Ni2Y5Te2 (#63); r²SCAN+rVV10; average Bader volume of Y 19.1 Å3; average Bader volume of Ni 24.2 Å3; average Bader volume of Te 39.2 Å3
Fe3Ni2Rh2 (C2/m); DFT (r2SCAN); average Bader volume of Fe 10.9 Å3; average Bader volume of Ni 11.2 Å3; average Bader volume of Rh 15.8 Å3
RhPd3Pt8 (P1); DFT (r2SCAN); average Bader volume of Rh 13.7 Å3; average Bader volume of Pd 13.8 Å3; average Bader volume of Pt 15.8 Å3
PdScAs (#11); DFT (r2SCAN); average Bader volume of Sc 11.0 Å3; average Bader volume of Pd 18.8 Å3; average Bader volume of As 21.4 Å3
TiSiTe3 (#148); r²SCAN+rVV10; average Bader volume of Ti 12.3 Å3; average Bader volume of Si 16.1 Å3; average Bader volume of Te 38.3 Å3
AlScF6 (#225); DFT (r2SCAN); average Bader volume of Sc 8.1 Å3; average Bader volume of Al 3.0 Å3; average Bader volume of F 15.3 Å3
Sn2Ge4Te7 (#166); r²SCAN+rVV10; average Bader volume of Sn 23.3 Å3; average Bader volume of Ge 21.0 Å3; average Bader volume of Te 34.8 Å3
Dy (R-3m); DFT (r2SCAN); average Bader volume of Dy 31.9 Å3
In2PtCoLa6 (#2); DFT (r2SCAN); average Bader volume of La 27.9 Å3; average Bader volume of Co 22.9 Å3; average Bader volume of Pt 32.5 Å3; average Bader volume of In 52.3 Å3
RbAtCl4 (#140); r²SCAN+rVV10; average Bader volume of Rb 26.6 Å3; average Bader volume of At 30.0 Å3; average Bader volume of Cl 34.2 Å3
Th2CuC2 (I4/mmm); DFT (r2SCAN); average Bader volume of Th 21.2 Å3; average Bader volume of Cu 17.6 Å3; average Bader volume of C 14.9 Å3
C18H14Br4 (P-1); r²SCAN+rVV10; average Bader volume of C 10.2 Å3; average Bader volume of H 6.5 Å3; average Bader volume of Br 34.6 Å3
Eu5Si3 (#140); DFT (r2SCAN); average Bader volume of Eu 24.0 Å3; average Bader volume of Si 35.2 Å3
V2Se3S (#6); r²SCAN+rVV10; average Bader volume of V 9.4 Å3; average Bader volume of Se 25.4 Å3; average Bader volume of S 22.9 Å3
Cu2AgTlBr4 (#23); r²SCAN+rVV10; average Bader volume of Tl 29.9 Å3; average Bader volume of Ag 22.1 Å3; average Bader volume of Cu 17.2 Å3; average Bader volume of Br 32.1 Å3
AlRh6Sc5 (#71); DFT (r2SCAN); average Bader volume of Sc 9.8 Å3; average Bader volume of Rh 22.3 Å3; average Bader volume of Al 8.2 Å3
V4Y3EuO16 (#21); DFT (r2SCAN); average Bader volume of Eu 14.3 Å3; average Bader volume of Y 12.0 Å3; average Bader volume of V 7.4 Å3; average Bader volume of O 15.2 Å3
IrMn4Nb (#216); DFT (r2SCAN); average Bader volume of Nb 14.3 Å3; average Bader volume of Mn 11.7 Å3; average Bader volume of Ir 21.5 Å3
RuPt2Al4 (R-3m); DFT (r2SCAN); average Bader volume of Ru 20.2 Å3; average Bader volume of Pt 31.3 Å3; average Bader volume of Al 5.7 Å3
Au6Ti2Hf (#12); DFT (r2SCAN); average Bader volume of Hf 12.6 Å3; average Bader volume of Ti 10.5 Å3; average Bader volume of Au 20.8 Å3
PHF2 (P212121); r²SCAN+rVV10; average Bader volume of P 12.3 Å3; average Bader volume of H 8.3 Å3; average Bader volume of F 14.4 Å3
NiCs2Br5 (#107); r²SCAN+U+rVV10; average Bader volume of Cs 37.1 Å3; average Bader volume of Ni 12.1 Å3; average Bader volume of Br 36.6 Å3
In2SiTe (#122); r²SCAN+rVV10; average Bader volume of In 26.6 Å3; average Bader volume of Si 28.7 Å3; average Bader volume of Te 44.0 Å3
FrCuAlF6 (Imma); DFT (r2SCAN); average Bader volume of Fr 38.2 Å3; average Bader volume of Cu 8.7 Å3; average Bader volume of Al 3.0 Å3; average Bader volume of F 13.5 Å3